When the (010) surface of TaNb3Ru4 [Cmmm] (18.0 Å film) is calculated with RPBE, the electronic DOS in a window of about ±0.2 eV centered on the Fermi energy is 0.875 states/eV per atom.